DFT results

crystal  system  functional  Bader charge of the reacting In atom at the transition state [e]  Bader charge of the reacting N atom at the transition state [e]  Bader charge of the reacting Al atom at the transition state [e]  Bader charge of the reacting C atom at the transition state [e]
clean InN(10-10)  reaction Al(CH3)3(g) → Al(CH3)2* + CH3* (dissociative adsorption; Al(CH3)2 goes to the N atom and CH3 to the In atom) at two top atoms that face each other across a trough (bare In and bare N), 1.61 nm² cell  r2SCAN+rVV10  1.50  -1.78  2.40  -0.59